Simulation summary

- YSeS (P1): M06-SX energy of mixing ΔE_mix (reference states: YS2 and YSe2, both in space group C2/m) 22.80 meV per atom